DFT results

polar orthorhombic (Pca21) HfO2 with Ta on 12.5% of the cation sites and N on 6.25% of the anion sites, stress-free, one quasi-random Hf28Ta4O60N4 cell, single domain, axis 1 the long one and 3 along the polarization as counted from fluorite by r2SCAN (remark: not checked against measurements) → piezoelectric strain constant d$_{33}$ -0.8 pm/V, piezoelectric strain constant d$_{31}$ -4.7 pm/V, piezoelectric strain constant d$_{32}$ -1.8 pm/V, piezoelectric strain constant d$_{15}$ -4.3 pm/V, piezoelectric strain constant d$_{24}$ 7.2 pm/V, effective d33,f of a film clamped by its substrate, along c -2.63 pm/V
amorphous phase of In-Ga-Zn-O with 1:2:1 cation stoichiometry, Zn atom (neighbours O at 1.95, 1.98, 2.01 and 2.04 Å; nearest metal Ga at 3.01 Å; 3.17 Å from the defect) at interstitial H (charge 0; as H on metal; nearest metals Zn at 1.6 Å, Ga at 2.6 Å, Zn at 3.2 Å, Ga at 3.4 Å and In at 3.4 Å) by r2SCAN (remark: a learned potential made the glass; the structure isn't a minimum in HSE06; this form is never the stable one in HSE06) → s-orbital spin population in the atom's PAW sphere -0.002 electrons, p component of the local spin magnetization in the PAW sphere -0.001 electrons, d contribution to the atomic spin moment inside the PAW sphere 0.003 electrons
wurtzite-type ZnO containing Sc at 4.17% of cation sites and charge-balancing cation vacancies at 2.08% of cation sites, stress-free, one quasi-random Zn45Sc2O48 cell, single domain by HSE06 (remark: not checked against measurements; functionals disagree widely) → piezoelectric constant e$_{33}$ 1.54 C m⁻²
the Si adatom on Si-terminated C49 TiSi2(021), top atoms shifted to the lowest form found in the cut's own cell by PBEsol (remark: the same calculation in r2SCAN missed its lab check on pure metals' adatoms; uses lower magnetic states in which it wasn't relaxed) → E$_{m}$ (∥ [100]) 0.49 eV, diffusion activation energy Q = E$_{f}$ + E$_{m}$ along [100], stoichiometric crystal at 300 °C 0.82 eV, migration energy barrier E$_{m}$ along [100] with respect to the path's lowest metastable configuration 0.49 eV
theta-Al$_{2}$O$_{3}$ (C2/m), vacancy–hydrogen complex (Vac$_\text{Al}$–H$_\text{i}$), in its lowest form at each charge by r2SCAN (remark: not checked against measurements) → trace of the relaxation volume tensor for q = -2, E$_{F}$ at the VBM -1.8 Å3, defect relaxation volume in charge state -2 at E$_{F}$ = E$_{CBM}$ -16.1 Å3, linear strain dependence of the formation energy under in-plane biaxial tension on (001), defect charge -2, Fermi level pinned at the valence band edge 211 meV/%, first derivative of the defect formation energy with respect to tensile strain, [100] uniaxial stress, q = -2, Fermi level pinned at the top of the valence band -38 meV/%
amorphous HfO2 with 6.7 OH per nm², reaction O-H* + HfCp2Cl2 → O-Hf(C5H5)Cl2* + CpH (HfCp2Cl2 = dichlorobis(cyclopentadienyl)hafnium) at a full inhibitor layer of butanethiol (bound by BuSH + OH* → C4H9S* + H2O; 3.3 per nm²), less one molecule per cell,, 1.19 nm² cell by ωB97M-V//r²SCAN+rVV10 (remark: not checked against measurements; one patch of a glass that a learned potential made) → energy change of reaction from isolated reactants to adsorbed products -1.09 eV, reaction energy from the separated reactants to the separated products -0.72 eV
gas-phase dissociative electron attachment e⁻ + SnMe(OMe)3 → SnMe(OMe)2 + OCH3⁻ by B2GP-PLYP-D3(BJ)//ωB97X-D3(BJ) (remark: not checked against measurements) → thermodynamic energy threshold E$_{thr}$ at 0 K 1.80 eV
Si(100)(2×1) with Cl–Si–Si–Cl dimers after replacement of Cl by F to a coverage of 0.8 × 10¹⁴ atoms/cm², recoil ejection of F from the surface, kick along the outward normal to the F atom, which has 1 F-Si bond to the surface and lies 0.44 Å below the highest atom, 1.18 nm² cell at 0 K by RPBE on r²SCAN geometries (remark: the same calculation in r2SCAN missed its lab check on differences between elements' cohesive energies) → vertical dissociation energy for removing a neutral fluorine atom at fixed geometry 5.53 eV
zinc-blende CdS (F-43m), P on Cd's site by r2SCAN → Bader charge of the P atom in charge state +3 1.41 e, Bader charge of the P atom in charge state +1 0.81 e
cubic AlSb (F-43m), intrinsic stacking fault (ISF) on (111), under 2% compressive biaxial strain in the plane, repeated every 50 Å by r2SCAN (remark: not checked against measurements; a shift away from the gap comes only from the repetition) → calculated band gap reduction 0.001 eV, valence-band offset relative to the perfect crystal (positive when the edge is higher) 0.023 eV, conduction band minimum relative to that of the pristine bulk 0.022 eV
single oxygen vacancy co-decorated with H and F near the amorphous HfO$_{2}$/amorphous InGaZn$_{4}$O$_{7}$ heterointerface, 0.6 Å into the amorphous InGaZn4O7 from interface 1 by r2SCAN (remark: one site in one model; one charge is only metastable; the glass itself may hold the carrier; the same calculation in HSE06 missed its lab check) → (+2/0) charge transition level above the a-InGaZn$_{4}$O$_{7}$ VBM 2.23 eV, (+1/0) charge transition level above the a-InGaZn$_{4}$O$_{7}$ VBM -0.01 eV
atomic Si adsorbed on Mo(110) precovered with 10.7 O per nm², 1.12 nm² cell by rev-vdW-DF2 (remark: the layer has a lower arrangement that the search missed) → net adsorbate charge (Bader partitioning of the electron density) -0.06 e, change in work function due to adsorption 0.12 eV, highest harmonic wavenumber of the adsorbate 301 cm^-1
wurtzite-structure AlN with 16.7% of its cation sites occupied by B, (0001) film at +2% biaxial strain, one quasi-random Al40B8N48 cell, single domain by r²SCAN+rVV10 (remark: not checked against measurements) → stiffness coefficient C11 382 GPa, stiffness coefficient C12 120 GPa, stiffness coefficient C13 116 GPa, stiffness coefficient C33 355 GPa, stiffness coefficient C44 132 GPa
clean (111) surface of copper, reaction HfCp(NMe2)3 → C11H22HfN3* + H* (by C-H scission; HfCp(NMe2)3 = (cyclopentadienyl)tris(dimethylamido)hafnium) at a full inhibitor layer of 3-hexyne (bound by hexyne → C6H9* + ½ H2; 2.7 per nm²), 1.48 nm² cell, gas at 10 Pa by transition-state theory on r²SCAN+rVV10 (remark: not checked against measurements; a product has no bond to the surface, and might desorb; an unconfirmed saddle; assumes that the H is carried off; the inhibitors move aside, over an unknown barrier; with estimated vibrations) → log10(net TOF / s⁻¹) at 150 °C, without competing reactions -11.9, log10(net TOF / s⁻¹) at 250 °C, without competing reactions -10.1, log10(net TOF / s⁻¹) at 350 °C, without competing reactions -8.9
AgNbO$_{3}$ with the ilmenite structure, stress-free by HSE06 on r²SCAN+rVV10 geometries (remark: not checked against measurements; the ilmenite-type cell's phonons weren't tested) → excess energy over the perovskite form -116.6 meV per formula unit
the gas-phase dissociation Mo(dmae)2 → Mo(dmae) + dmae, dmae: 2-dimethylaminoethoxo by r²SCAN-D4//ωB97X-D3(BJ) (remark: not checked against measurements; a ground state's spin is unsure) → bond dissociation energy at 0 K 4.63 eV
gas-phase reaction Pd(PMe3)2 → Pd(PMe3) + PMe3 by a collision-limit estimate on ωB97M(2)//PBE0-D3(BJ) (remark: not checked against measurements) → log10 of an upper bound on the high-pressure rate constant in s⁻¹ at 200 °C -0.6, log10 of an upper bound on the high-pressure rate constant in s⁻¹ at 300 °C 2.6, log10 of an upper bound on the high-pressure rate constant in s⁻¹ at 400 °C 4.9
gas-phase dissociative electron attachment e⁻ + SiMeF2 → SiMeF + F⁻ by r²SCAN-D4//ωB97X-D3(BJ) (remark: not checked against measurements) → thermodynamic energy threshold E$_{thr}$ at 0 K 2.18 eV
amorphous phase of ZrO$_{2}$, reaction Zr-O + NH3 → Zr-NH2 + H-O of one molecule with one Zr-O bond, at one 2.02 Å bond picked for a low transition state, with the attacked Zr bonded to 6 O, and the leaving O to 3 Zr at angles of 130° and 132° to the bond by rev-vdW-DF2 on r²SCAN+rVV10 geometries (remark: not checked against measurements; a learned potential made the glass; other bonds change too; the search is unsure in glasses with a metal) → E(pre-reaction complex) − E(empty glass) − E(free molecule) -0.09 eV
La-doped tetragonal (P42/nmc) ZrO$_{2}$ with La on 12.5% of cation sites and compensating vacancies on 3.12% of O sites, clamped to the polar phase's (001) plane at 0% biaxial strain, in its own lowest orientation, one quasi-random Zr28La4O62 cell by r²SCAN+rVV10 (remark: the tetragonal cell is distorted, and is tetragonal only on average) → Born effective charge Z* of La (average) 4.25 e, Born effective charge Z* of Zr (average) 5.39 e, Born effective charge Z* of O (average) -2.71 e
amorphous In-Zn oxide (In:Zn = 1:1), Zn atom (neighbours O at 1.87, 1.90, 2.11 and 2.37 Å; nearest metal In at 3.15 Å; 1.92 Å from the defect) at an O vacancy (charge +1; the missing O was bonded to 1 In and 3 Zn; nearest metals In at 1.8 Å, Zn at 1.9 Å, Zn at 2.2 Å, Zn at 2.6 Å and Zn at 3.3 Å) by r2SCAN (remark: a learned potential made the glass; it may ionize in a larger cell; this form is never the stable one in HSE06) → s-orbital spin population in the atom's PAW sphere 0.003 electrons, p component of the local spin magnetization in the PAW sphere 0.010 electrons, d contribution to the atomic spin moment inside the PAW sphere 0.012 electrons
interstitial Al in amorphous SiBCN containing 8% H, Fermi level at mid-gap by r2SCAN (remark: not checked against measurements; the glass is a bond-switching model; the guest binds to a flaw of the glass in some cells) → equilibrium charge state 1 e
low-density a-InGaZnO$_{4}$ (ρ = 5.53 g/cm³), O atom (bonded to 2 In, 1 Ga and 1 Zn; 3.56 Å from the defect) at an O vacancy (charge +2; the missing O was bonded to 3 In and 1 Ga; nearest metals In at 1.7 Å, Ga at 2.5 Å, In at 2.5 Å, In at 2.6 Å and Zn at 3.0 Å) by HSE06 on r²SCAN geometries (remark: such values missed their lab check; a learned potential made the glass; includes a lasting rearrangement of the glass) → ¹⁷O QCC (C_Q) 1.95 MHz
cubic MgO (Fm-3m), boron–hydrogen complex (B$_\text{Mg}$–H$_\text{i}$), charge 0, C3v symmetry, local vibrational mode: the 2nd highest of 4, a bend or wag of H across its bond to B, 2-fold degenerate by r2SCAN → Δω$_{harm}$ (H→D at the defect) -320.7 cm^-1, ν(H)/ν(D) (harmonic, H → D at the defect) 1.358
V_GaH_2 near the interface of amorphous SiO$_{2}$ on amorphous InGaZnO$_{4}$, 2.6 Å into the amorphous InGaZnO4 from interface 1 by HSE06 (remark: one site in one model; shallow levels aren't counted; includes a wider rearrangement of the stack) → preferred charge state for a Fermi level at the valence band top of amorphous InGaZnO$_{4}$ 4 e, charge state of lowest formation energy at the conduction band minimum of amorphous InGaZnO$_{4}$ -1 e
loss of one H atom from adsorbed CH$_{3}$NC(CH$_{3}$)NCH$_{2}$ to the Ni(111) surface, leaving CH$_{3}$NC(CH$_{3}$)NCH* and H* by harmonic transition-state theory on r²SCAN+rVV10//rev-vdW-DF2 (remark: the same calculation in rev-vdW-DF2 missed its lab check on barriers) → lg(k$_{fwd}$/s⁻¹) at 200 °C 8.2, lg(k$_{fwd}$/s⁻¹) at 300 °C 9.1, lg(k$_{fwd}$/s⁻¹) at 400 °C 9.8, log10 k$_{b}$ (s⁻¹ per site, unit coverages) at 300 °C 7.8, log10 of the reactive sticking coefficient at 300 °C 0.0
amorphous Ga2O3, Ga atom (neighbours O at 1.80, 1.80, 1.87 and 1.88 Å; nearest metal Ga at 2.86 Å; 2.11 Å from the defect) at an O vacancy (charge +1; the missing O was bonded to 3 Ga; nearest metals Ga at 1.8 Å, Ga at 2.1 Å, Ga at 3.0 Å, Ga at 3.2 Å and Ga at 3.3 Å) by HSE06 on r²SCAN geometries (remark: a learned potential made the glass; this form is never the stable one in HSE06) → s-orbital spin population in the atom's PAW sphere 0.001 electrons, p component of the local spin magnetization in the PAW sphere 0.004 electrons, d contribution to the atomic spin moment inside the PAW sphere 0.006 electrons
initially bare Ru(10-10), after adsorbing 13.1 O per nm², removal of one surface atom as RuO4(g), 0.92 nm² cell by RPBE//r²SCAN+rVV10 (remark: not checked against measurements; an upper bound; r2SCAN+rVV10's magnetism here may be an artefact) → E$_{removal}$ (easiest site found, any ligands from the surface) 3.49 eV
amorphous phase of In-Ga-Zn-O with 2:3:1 cation stoichiometry, In atom (neighbours O at 2.09, 2.11, 2.13 and 2.36 Å; nearest metal Ga at 3.09 Å; 1.88 Å from the defect) at an O vacancy (charge +1; the missing O was bonded to 1 In and 2 Ga; nearest metals Ga at 1.8 Å, In at 1.9 Å, Ga at 2.8 Å, Ga at 3.2 Å and Ga at 3.6 Å) by r2SCAN (remark: not checked against measurements; a learned potential made the glass; this method's Ga and In couplings were 30 to 70% too small in two measured radicals; the isotropic part lacks core polarization; this form is never the stable one in HSE06) → Fermi contact term for ¹¹⁵In 1919 MHz, smallest-magnitude principal value of the ¹¹⁵In hyperfine tensor 1854 MHz, ¹¹⁵In A-tensor principal value (middle by absolute value) 1858 MHz, A$_{max}$(¹¹⁵In) (hyperfine principal value of largest magnitude) 2046 MHz
freestanding 2H-MoS$_{2}$ monolayer with neighboring Mo and S vacancies by rev-vdW-DF2 (remark: such values missed their lab check) → (+/0) thermodynamic transition level above the valence band edge -0.08 eV, (+/0) thermodynamic transition level below the conduction band edge 1.81 eV, ε(+1/0) vs. vacuum -6.24 eV, (0/−) thermodynamic transition level above the valence band edge 1.04 eV, (0/−) thermodynamic transition level below the conduction band edge 0.68 eV, ε(0/-1) vs. vacuum -5.12 eV
cubic CoSi (P2$_{1}$3), free-standing (100) slab, 1.75 nm thick,, 32 atomic layers, both faces Co/Si-terminated and cut 1.32 Å above the next Co/Si layer by RPBE on rescaled r²SCAN geometries (remark: this method missed its lab check on elements' work functions) → work function Φ 4.56 eV
orthorhombic RuSb (Pnma), (001) top surface, current along [010], single crystal with fully diffuse surfaces by r²SCAN + a Boltzmann size-effect model (remark: not checked against measurements; its bulk resistivity comes from a calculation that missed its lab check) → film resistivity ρ at t = 5 nm, T = 295 K 42.1 uOhm cm, film resistivity ρ at t = 10 nm, T = 295 K 38.6 uOhm cm, film resistivity ρ at t = 20 nm, T = 295 K 37.1 uOhm cm